With DFT-HSE06, we obtain for Ca$_{2}$AlNbO$_{6}$ [R-3] a calculated least direct gap of 5.15 eV.